Computed values

the reaction CH3CC* → CH2CC* + H* on Al/Cu-terminated η2-CuAl(001) (axes b < c < a) by harmonic transition-state theory on r2SCAN+rVV10//rev-vdW-DF2 (remark: the same calculation in rev-vdW-DF2 missed its lab check on barriers) -> log10 of the forward rate constant in s⁻¹ (200 °C) -1.7, log10 of the forward rate constant in s⁻¹ (300 °C) 0.5, log10 of the forward rate constant in s⁻¹ (400 °C) 2.1, log10 of the backward rate constant in s⁻¹ (300 °C, per site at unit coverages) 2.1
step in which adsorbed MoO2I2 and adsorbed Al react to give adsorbed MoO2I and adsorbed AlI on Mo(111) by harmonic transition-state theory on RPBE//rev-vdW-DF2 (remark: a bond is so stretched that an adsorbate may be little more than its pieces; the barrier may be far too high, as the path may not begin at the reactant's lowest pose) -> log10 of the forward rate constant in s⁻¹ (200 °C, per site at unit coverages) 2.5, log10 of the forward rate constant in s⁻¹ (300 °C, per site at unit coverages) 4.3, log10 of the forward rate constant in s⁻¹ (400 °C, per site at unit coverages) 5.5